Calculated properties

[HSE06] PtAg15 (P-6m2), neutral Ag vacancy (site 2 of 5), 32-atom cell, Pt-rich (remark: doubtful: it includes the strain energy of another functional's geometry): formation energy = 0.4 eV
[SOGGA] V2Ir9Zn (P4/mmm): density of states within about 0.4 eV of the Fermi level = 0.768 states/eV per atom
[PBEsol] Ta2Nb4Si5 (C2/c, #15), neutral silicon vacancy (next to 5 Nb, 3 Si and 2 Ta), 44-atom supercell: density of states within about 0.4 eV of the Fermi level = 0.501 states/eV per atom
[r²SCAN] (100) TiV6Mn2 surface (C2/m, #12), 13.2 Å thick film: work function = 4.1 eV
[PBEsol] LaPdCuSn2 (P4/nmm, #129): formation energy = -0.7 eV per atom
[MS-PBEl] enargite-type Cu3SbS4, phosphorus on the sulfur site (site 2 of 3), 1 of 16 replaced: density of states within about 0.4 eV of the Fermi level = 0.284 states/eV per atom
[PBEsol] L12 VRh3, yttrium on the vanadium site, 1 of 8 replaced: substitution energy = -0.1 eV
[PBEsol] Fe5Rh (C2/m), (100) surface, 8.6 Å film: density of states within about 0.2 eV of the Fermi level = 1.165 states/eV per atom, spin polarisation near the Fermi level = -30.53 %, largest spin moment on one atom = 2.955 μB
[MS0] CeCu2Si2, thin film exposing the (100) face, roughly 8 Å in thickness, outermost Ce sites occupied by La: work function = 3.7 eV
[PBEsol] Ti6IrCu (Pm-3, #200): volume = 15 Å³ per atom
[MVS] Hf2TiSnS8 (C2/m, #12), freestanding sheet, 1L nanosheet: ionization potential = 7.0 eV
[PET-OMAD-S (machine-learned potential)] BaPtZn (P63/mmc), neutral Ba vacancy, 24-atom cell, from the pure elements: formation energy = 3.1 eV
[r²SCAN] Ba4BiP (P4/mmm), neutral Ba vacancy, 24-atom cell, from the pure elements: formation energy = 0.7 eV
[r²SCAN] Ca2Pd3Sb (P63/mmc), In substituting for Sb, 1 in 6: substitution energy = 0.6 eV
[PBEsol] Ba2Ag2AsSb (P-6m2, #187), neutral arsenic vacancy, 24-atom supercell: calculated gap between filled and empty levels = 0.000 eV
[HSE06] zirconium disilicide (C2/c, #15), indium on the zirconium site, 1 of 10 replaced: density of states within about 0.4 eV of the Fermi level = 0.246 states/eV per atom
[r²SCAN] Cs3KAg2Sb2 (Pm, #6), mercury on the silver site, 1 of 8 replaced: calculated gap between filled and empty levels = 0.000 eV
[HISS] Mo2CoAl9 (P1, #1), neutral aluminum vacancy (site 5 of 5), 36-atom supercell: density of states within about 0.4 eV of the Fermi level = 0.315 states/eV per atom
[GW (G0W0@HSE06)] Al4InAs2Sb3 (Cm, #8): calculated band gap = 1.8 eV
[PBEsol] BaVNiAs2 (I-4m2, #119): density of states within about 0.2 eV of the Fermi level = 0.497 states/eV per atom, spin polarisation near the Fermi level = 64.14 %, shear modulus (Hill average) = 38.46 GPa, Young's modulus (Hill average) = 98.18 GPa, elastic constant C11 = 132.1 GPa, elastic constant C12 = 45.23 GPa
[HSE06] ordered Cd0.125Zn0.875S (Pm, #6): calculated widest gap near the Fermi level = 3.117 eV, calculated gap between filled and empty levels = 3.117 eV
[r²SCAN] Sr6AgIn (C2/m, #12), neutral interstitial indium, 32-site supercell, all Δμ = 0 relative to the elemental phases: formation energy = -0.6 eV
[PBEsol] magnesium dicarbide (P42/mnm, #136), cadmium on the magnesium site, 1 of 16 replaced: substitution energy = 2.0 eV
[HSE06] BaGa2Ge2 (I4/mmm), (100) surface, 8.9 Å film: work function = 3.8 eV
[r²SCAN] post-titanite CaGe2O5, bismuth on the calcium site, 1 of 4 replaced: substitution energy = 7.2 eV
[PET-OMat-S (machine-learned potential)] Pd3CuIn2 (P4/mmm, #123): volume = 17 Å³ per atom
[CHGNet 0.3.0 (machine-learned potential)] (100) UCuSb2 surface (P4/nmm, #129), 8.6 Å thick film: surface energy = 0.4 J/m²
[r²SCAN] ordered InTe0.5S2.5 (P1, #1): bulk modulus = 18 GPa
[optPBE-vdW] (11-20) MgCd2Zn2Se5 surface (R3m, #160), 8.3 Å thick film: electron affinity = 4.3 eV
[PBEsol] (100) MnFeCoNi surface (I-4m2, #119), 5.2 Å thick film: calculated band gap = 0.0 eV
[r²SCAN+D3(BJ)] (100) Ba4Sr4Ca5 surface (I4/m, #87), 14.8 Å thick film: density of states within about 0.2 eV of the Fermi level = 1.360 states/eV per atom
[PET-OMat-S (machine-learned potential)] Ag6SnSb (Pmm2): energy of mixing from Ag3Sn and Ag3Sb in the Pmmn structure = -4.004 meV/atom